Calculated properties

cubic CsKPdH6 (space group F-43m) by WC (remark: doubtful) -> direction-averaged hole mass mh (harmonic mean) 2.060 m_0
tetragonal Cu2InAlTe4 (space group I-42m) by r2SCAN+SOC -> direction-averaged hole mass mh (harmonic mean) 0.181 m_0